When MgGeN2 (R-3m) (+1.5% biaxial strain in the (0001) plane) is calculated with PBEsol (remark: doubtful), the m$_h$* (harmonic average over directions) is 0.579 m₀.